Computed values

r²SCAN predicts that Ce1 Cu1 Li1 S3 in P21/m, #11 has a magnitude of CQ(Cu) of 1.33 MHz and a position of the highest-frequency peak in the copper NQR spectrum of 0.737 MHz.

r²SCAN gives Co2 Sb2 Sc1 V1 in Pmn21, #31 a magnitude of CQ(V) of 1.77 MHz and a position of the highest-frequency peak in the vanadium NQR spectrum of 0.379 MHz.

r²SCAN predicts that MgGa2SnN4 in I-42m has a magnitude of CQ(N) of 2.20 MHz and a position of the highest-frequency peak in the nitrogen NQR spectrum of 1.81 MHz.

r2SCAN+rVV10 gives Ba1 Ca1 Cd1 Cl6 in P-31c, #163 a magnitude of CQ(Ca) of 0.325 MHz, a position of the highest-frequency peak in the calcium NQR spectrum of 0.070 MHz, a Cd-site Vzz of -0.177 ×10²¹ V/m², an asymmetry parameter η of the Cd EFG tensor of 0.00, a Cl-site Vzz of 5.64 ×10²¹ V/m² and an asymmetry parameter η of the Cl EFG tensor of 0.85.